At the r2SCAN+rVV10 level, hexagonal wurtzite Al<sub>0.67</sub>Sc<sub>0.33</sub>N with 2.08% anion-site As doping (no applied stress, one SQS realization with cell contents Al<sub>32</sub>Sc<sub>16</sub>N<sub>47</sub>As, uniformly poled (one domain)) (remark: this method missed its lab check) shows a piezoelectric constant d33 of 19.2 pm/V, a piezoelectric constant d31 of -6.9 pm/V, a piezoelectric constant d15 of -2.5 pm/V and a piezoelectric constant d33,f of a clamped film (along c) of 11.07 pm/V. According to r2SCAN+rVV10, the reaction N-H* + Ru(EtCp)2 → N-Ru(EtCp)* + EtCpH (first ligand exchange) on β-Si<sub>3</sub>N<sub>4</sub>(0001) with mixed NH<sub>2</sub> (6.0 per nm²) and NH (6.0 per nm²) termination (lateral cell area of 1.50 nm²) has a Bader charge of the reacting N atom at the transition state of -1.58 e, a Bader charge of the reacting H atom at the transition state of 0.30 e and a Bader charge of the reacting Ru atom at the transition state of 0.79 e. At the HSE06 on r2SCAN geometries level, boron-doped SiGe (F-43m) with a dopant concentration of 7.3×10²⁰ atoms/cm³ (3.12% of the germanium replaced) (ordered alloy supercell, periodic charge-neutral doping, pristine r2SCAN lattice constants, SOC not included) (remark: not checked against measurements) shows a band velocity relative to the undoped band's (corrected for the array's band folding, at the Fermi surface) of 1, a spectral weight kept by the unfolded band (at the Fermi surface) of 98 %, a share of the band on B (at the Fermi surface) of 1.4 % and a share of the band on the replaced atom before doping (at the Fermi surface) of 1.9 %. At the PBEsol ΔSCF on r2SCAN+rVV10 geometries level, a surface Si atom (bonded to 3 Si, and to O of the adsorbate; 0.4 Å below the adsorbate-free surface's top heavy atom) beside intact adsorbed W(CO)6 on unpassivated silicon (100) in the p(2×2) tilted-dimer structure (surface concentration Γ = 0.85 nm⁻²) (remark: its lab check passed, but had no case like this; at best metastable, as a reacted form is lower) shows a core-level Si 2p3/2 binding energy (from the vacuum level of the adsorbate-free surface, calibrated to one measured line) of 105.31 eV and a core-level Si 2p3/2 binding-energy shift (relative to the substrate's own line) of 0.97 eV. According to GGA-PBEsol, LaAuSb2 (space group P4/nmm) (r2SCAN structure) (remark: without dispersion, so weakly bound layers or chains may lie too far apart) has a mean Fermi velocity of 9.46 ×10⁵ m/s. According to scalar-relativistic ωB97M-V, an isolated pair of neutral B and Lu atoms (lowest electronic state found, relative to the separate atoms) (remark: not checked against measurements) has an interaction energy (0.45 Å apart) of 762.4 eV, an interaction energy (0.5 Å apart) of 553.8 eV, an interaction energy (0.6 Å apart) of 310.6 eV, an interaction energy (0.7 Å apart) of 183.0 eV, an interaction energy (0.8 Å apart) of 109.1 eV and an interaction energy (0.9 Å apart) of 65.05 eV. At the HSE level, H_i near the SiO<sub>2</sub>/Si<sub>0.75</sub>Ge<sub>0.25</sub>(110) interface, Si<sub>0.75</sub>Ge<sub>0.25</sub> coherently strained to Si (0.6 Å into Si<sub>0.75</sub>Ge<sub>0.25</sub> from interface 2, Si coordination 2 (charge +1) and 1 (charge -1)) (remark: one site in one model; a metastable level; this method missed its lab check) shows a transition level above valence band of amorphous SiO2 (0/-1) of 4.17 eV and a transition level below conduction band of amorphous SiO2 (0/-1) of 3.31 eV. According to r2SCAN+rVV10, one H2 molecule in a-Al<sub>2</sub>SiO<sub>5</sub> (most stable location in one simulation box, center-to-nearest-atom distance in undisturbed glass: 2.48 Å, shortest contact: H···O 2.30 Å) (remark: not checked against measurements; a learned potential made the glass; bonds of the glass change; counted from a lower form of the glass) has a solution energy (from the free gas, negative if bound) of 0.02 eV and a zero-point correction to the solution energy of 0.12 eV. At the PBE0-D3(BJ) level, the gas-phase reaction Si(SH)4 → Si(SH)3 + SH shows a Si-S distance to the leaving ligand in the reactant of 2.127 Å, a total Wiberg-Mayer bond order to the leaving ligand of 0.94, a relaxed force constant of the bond that breaks of 242 N/m, a Bader charge on the leaving ligand in the reactant of -0.67 e and an electronic dissociation energy to unrelaxed fragments of 368 kJ/mol. According to HSE06 + transition-state theory with r2SCAN prefactors, H interstitial in amorphous In-Ga-Zn-O (In:Ga:Zn = 1:1:4) (simulation cell of 156 atoms, sample ID 6) (remark: a learned potential made the glass; the activation energy is too high, to judge by measurements) has an activation energy of the defect's diffusivity (charge +1, 100 to 400 °C) of 1.21 eV and a log10 of the diffusivity's Arrhenius prefactor in cm²/s (charge +1, 100 to 400 °C) of -0.8. According to r²SCAN, an O atom (bonded to 2 In and 1 Ga; 3.45 Å from the defect) at an O vacancy holding one H (charge +1; as H on metal; the missing O was bonded to 1 In and 2 Ga; nearest metals Ga at 1.8 Å, In at 1.9 Å, Ga at 2.2 Å, Ga at 3.6 Å and Ga at 3.7 Å) in amorphous indium gallium zinc oxide with an atomic ratio of In:Ga:Zn = 1:2:1 (remark: such values missed their lab check; a learned potential made the glass; includes a lasting rearrangement of the glass) has a quadrupole coupling C_Q of ¹⁷O of 5.02 MHz and a field-gradient asymmetry η of 0.64. According to HSE06 (partly with r2SCAN force constants) + T-matrix and Boltzmann transport, As on Ga's site in ZnInGaO4 (space group R3m) (ordered model, charge +2, no free-carrier scattering, 1e20 defects/cm³, 300 K, relaxation-time approximation) (remark: the same calculation in r2SCAN missed its lab check on dopants that give free carriers; the defect's scattering is probably a little low; the real, disordered material conducts heat much less well) has a phonon frequency (below which 50% of the heat is carried) of 1.7 THz and a phonon mean free path (below which 50% of the heat is carried) of 200 nm. According to HSE, the O<sub>i</sub>-P<sub>Si</sub> associate in 4H-SiC (ground-state structure at each charge state q) (remark: not checked against measurements) has a change in formation energy at a hydrostatic volume change of -1.5% (charge -1, Fermi level at the valence band top) of 156 meV, a change in formation energy at a hydrostatic volume change of +1.5% (charge -1, Fermi level at the valence band top) of -151 meV, a change in formation energy at -2% biaxial strain in the (001) plane (charge -1, Fermi level at the valence band top) of 264 meV, a change in formation energy at +2% biaxial strain in the (001) plane (charge -1, Fermi level at the valence band top) of -442 meV, a change in formation energy at -1% strain under uniaxial stress along [100] in the most favourable orientation (charge -1, Fermi level at the valence band top) of -14 meV and a change in formation energy at +1% strain under uniaxial stress along [100] in the most favourable orientation (charge -1, Fermi level at the valence band top) of -112 meV. At the r2SCAN+rVV10 level, wurtzite AlN with Mg on 16.7% of the cation sites and Zr on 16.7% of the cation sites ((0001) film at -3% biaxial strain, one quasi-random Al32Mg8Zr8N48 cell) (remark: this method missed its lab check) shows an electromechanical coupling kt² of 7.2 %. At the PBE0-D3(BJ)/SMD//B3LYP-D4 with 12 explicit outer waters level, [Ge(OH)<sub>6</sub>]²⁻(aq) + H<sub>4</sub>SiO<sub>4</sub>(aq) ⇌ [Ge(H<sub>2</sub>SiO<sub>4</sub>)(OH)<sub>4</sub>]²⁻(aq) + 2 H<sub>2</sub>O (ligand, in any protonation state: silicate) (remark: not checked against measurements, and ωB97M-V/SMD's mean absolute error on binding constants is 1.8 log units) shows a log10 of the equilibrium constant at 25 °C of 3.2. At the PBE0-D3(BJ)//ωB97X-D3(BJ) level, the gas-phase electron-impact dissociative ionization e + C<sub>3</sub>F<sub>8</sub> → C<sub>2</sub>F<sub>5</sub>⁺ + CF<sub>3</sub> + 2e (parent molecule: octafluoropropane) shows a thermochemical threshold energy at 0 K of 12.98 eV.